Within hybrid DFT (HSE06), an O vacancy near the interface of SiO2 with the polar basal-plane faces of 4H-SiC, model 4 (3.3 Å into the amorphous SiO2 from interface 1, the Si face, (0001), of 4H-SiC against SiO2, total charge 0, reaction: Si-Si + a free H atom → Si• + H-Si, or a bridge of H) (remark: one path at one site in one model; may include a change elsewhere in the stack; the start is hardly a minimum; not checked against measurements) is found to have an energy of the initial state relative to the neutral site alone and a free H atom of 0.04 eV. a regular Si-O bond near the interface of HfO2/nitrided SiO2 on Si(001) (1.4 Å into the amorphous SiO2 from interface 2, the first interface of SiO2 with HfO2, total charge 0, reaction: among the atoms of Si-O + a free H atom, a step that breaks Hf-O and Hf-O and forms Hf-O, Hf-O, Hf-O and O-H) was studied in hybrid DFT (HSE06) (remark: one path at one site in one model; may include a change elsewhere in the stack; not checked against measurements), where its energy of the initial state relative to the neutral site alone and a free H atom equals 0.02 eV. a near-interface O vacancy in interface model 3 of SiO2 on Si(001) (5.7 Å into the amorphous SiO2 from interface 1, total charge 0, reaction: Si-Si + a free H atom → Si• + H-Si, or a bridge of H) was studied in hybrid DFT (HSE06) (remark: one path at one site in one model; not checked against measurements), where its energy of the initial state relative to the neutral site alone and a free H atom equals 0.03 eV, its energy of the transition state relative to the neutral site alone and a free H atom equals 0.06 eV and its energy of the final state relative to the neutral site alone and a free H atom equals -1.80 eV. Within DFT (r2SCAN), an O vacancy near the interface of SiO2 on the polar faces of Al0.25Ga0.75N (3.0 Å into the amorphous SiO2 from interface 1, the metal face, (0001), of Al0.25Ga0.75N against SiO2, total charge 0, reaction: Si-Si + a free H atom → Si• + H-Si, or a bridge of H) (remark: one path at one site in one model; not checked against measurements) is found to have an energy of the initial state relative to the neutral site alone and a free H atom of -0.06 eV, an energy of the transition state relative to the neutral site alone and a free H atom of 0.09 eV and an energy of the final state relative to the neutral site alone and a free H atom of -0.75 eV.